Computed values

| Crystal | Space group | Method | Field gradient Vzz (Ga) [×10²¹ V/m²] | Field gradient's asymmetry (Ga) | Quadrupole coupling size (Ga) [MHz] | Highest NQR line (Ga) [MHz] | Field gradient Vzz (Al) [×10²¹ V/m²] | Field gradient's asymmetry (Al) |
|---|---|---|---|---|---|---|---|---|
| La8GaAl2 | C2/m, No. 12 | DFT (r2SCAN) | -4.00 | 0.96 | 16.5 | 9.44 | -1.33 | 0.47 |